DFT (PBEsol) gives Y substituting for Hf in monoclinic HfO2 [P21/c] (25% Y) a lattice constant a of 5.209 Å, a lattice constant b of 5.216 Å, a lattice constant c of 5.307 Å, a mean distance from the doped site to its 7 nearest neighbours of 2.266 Å and a change in volume per atom of 5.002 %.
hybrid DFT (HSE06) predicts that Cs2NbSeCl5 [I4mm] has a theoretical band gap of 2.75 eV.
SG4 predicts that the Sb_{Sn} defect in Sc3BSn [R-3m] (1/7 substitution) has a substitution energy of -0.39 eV.
DFT (r2SCAN) gives the (001) surface plane of scheelite-type KTcO4 (d_slab = 12.6 Å) a surface energy of 0.20 J/m2.
DFT (r2SCAN) predicts that the Cl_{S} defect (next to 3 Nb) in NbPtS4 [P-3m1] (1/16 substitution) (remark: doubtful: it includes the strain energy of another functional's geometry) has a substitution energy of -0.77 eV.
SevenNet-l3i5 (machine-learned potential) gives Zr2Ir2Al3Ga [Cm] a shear modulus (Hill average) of 19.68 GPa, a Young's modulus (Hill average) of 56.40 GPa, a highest zone-centre vibration of the computed cell of 353.6 cm⁻¹, an energy of mixing from ZrIrGa2 and ZrIrAl2 in the Cmcm structure of -10.97 meV/atom, a Poisson's ratio (Hill average) of 0.433 and a longitudinal speed of sound in a polycrystal of 4.364 km/s.
MVS predicts that the (10-10) surface plane of Pd6Ge2S [P-62m] (d_slab = 17.9 Å) has a work function of 4.63 eV.
hybrid DFT (HSE06) predicts that the (110) surface plane of RuPt5 [P4/mmm] (d_slab = 3.9 Å) (remark: doubtful: it includes the strain energy of another functional's geometry) has a surface energy of 2.19 J/m2.
MS1 predicts that GdBiO3 [Cm] has a largest spin moment on one atom of 6.819 μB.
hybrid DFT (HSE06) gives the Li_{Ag} defect (6-fold site) in Zr3Ag3S8 [R-3m] (1/6 substitution) a density of states within about 0.4 eV of the Fermi level of 0.170 states/eV per atom.
rVV10 predicts that a sheet of CaZnAsCl [R-3m] (1 layer) has a cleavage energy of 0.27 J/m2.
DFT (r2SCAN) predicts that the In_{Pd} defect (next to 4 Ca and 8 Pd) in CaTaPd6 [P4/mmm] (1/24 substitution) (remark: doubtful) has a density of states within about 0.4 eV of the Fermi level of 0.192 states/eV per atom.
DFT (PBEsol) gives the (100) surface plane of InMnF3 [C2/m] (d_slab = 10.8 Å) (remark: not the ground state) a largest spin moment on one atom of 4.301 μB.
DFT (PBEsol) predicts that Pt substituting for Cu in CoCuAl [P3m1] (25% Pt) has a lattice constant a of 2.652 Å, a lattice constant c of 6.023 Å, a mean distance from the doped site to its 12 nearest neighbours of 2.617 Å and a change in volume per atom of 2.428 %.
DFT-LDA predicts that the Al_{Cd} defect (site 2 of 2) in Mg2CdZnS4 [P3m1] (1/6 substitution) has a theoretical widest gap near the Fermi level of 1.459 eV and a theoretical gap between filled and empty levels of 0.000 eV.
hybrid DFT (HSE06) predicts that KPbP [P63mc] has a theoretical band gap of 0.89 eV.